We ran MACE-MPA-0 (machine-learned potential) on SrRuO3 in No. 140 (biaxially strained by -3% in the (001) plane, cell otherwise fixed) and found that its E_strain is 26.04 meV per atom and its avg. in-plane stress (+ = tension) is -11.98 GPa. We ran PET-OMAD-S (machine-learned potential) on ScAuGe in No. 186 (biaxially strained by +3% in the (11-20) plane, cell otherwise fixed) and found that its E_strain is 21.60 meV per atom and its avg. in-plane stress (+ = tension) is 5.895 GPa. We ran GFN1-xTB (tight binding) on hexagonal BN (uniaxial strain ∥ [11-20]: +3%) and found that its E_strain is 18.96 meV per atom and its uniaxial stress (tension positive) is 21.71 GPa. When InAlO3 in No. 161 (+1.5% [1-100] uniaxial strain, lateral dimensions fixed) is calculated with DFT (PBEsol), the E_strain is 2.383 meV per atom and the uniaxial stress (tension positive) is 5.399 GPa. We ran PET-OMat-S (machine-learned potential) on Sr2HfTiO6 in No. 123 (uniaxial strain ∥ [100]: -1%) and found that its E_strain is 0.997 meV per atom and its uniaxial stress (tension positive) is -2.454 GPa. When orthorhombic PtGe (uniaxial strain ∥ [010]: +1%) is calculated with PET-OMAD-S (machine-learned potential), the E_strain is 0.376 meV per atom and the uniaxial stress (tension positive) is 0.791 GPa. We ran PET-OMat-S (machine-learned potential) on D023 HfAl3 in I4/mmm (-1% uniaxial strain along [001]) and found that its E_strain is 0.871 meV per atom and its uniaxial stress (tension positive) is -1.573 GPa. When CdI2-type HfSe2 (-1.5% biaxial strain parallel to (0001)) is calculated with CHGNet 0.3.0+D3(BJ) (machine-learned potential), the E_strain is 2.197 meV per atom and the avg. in-plane stress (+ = tension) is -0.941 GPa. We ran PET-OMAD-S+D3(BJ) (machine-learned potential) on NaLaScNbO6 in C2/m (+3% uniaxial strain along [100]) and found that its E_strain is 7.270 meV per atom and its uniaxial stress (tension positive) is 5.955 GPa. We ran DFT (PBE) on PbCdS2 in Cm (-2.25% uniaxial strain along [001]) and found that its E_strain is 2.267 meV per atom and its uniaxial stress (tension positive) is -1.341 GPa. We ran PET-OMat-S (machine-learned potential) on W6Mo in No. 69 (uniaxial strain ∥ [010]: +0.75%) and found that its E_strain is 0.955 meV per atom and its uniaxial stress (tension positive) is 2.568 GPa. We ran PET-MAD-S 1.6+D3(BJ) (machine-learned potential) on beta-SiBr4 (uniaxial strain ∥ [001]: +0.75%) and found that its E_strain is 0.062 meV per atom and its uniaxial stress (tension positive) is 0.077 GPa. We ran DFT (PBEsol) on Pt2SnSi in Pmn21 (+2% biaxial strain in the (001) plane) (remark: doubtful) and found that its E_strain is 8.739 meV per atom. We ran DFT (PBE) on Al2GeSiO7 in No. 8 (+1% biaxial strain parallel to (001)) and found that its E_strain is 1.614 meV per atom and its avg. in-plane stress (+ = tension) is 2.372 GPa. When K2PdC2 in P-3m1 (-1.5% biaxial strain in the (10-10) plane) is calculated with DFT (PBEsol), the E_strain is 5.644 meV per atom and the avg. in-plane stress (+ = tension) is -2.478 GPa. When TiW4 in Fmmm (+1.6% biaxial strain in the (001) plane, other dimensions held) is calculated with PET-OMat-S (machine-learned potential), the E_strain is 14.18 meV per atom and the avg. in-plane stress (+ = tension) is 8.445 GPa.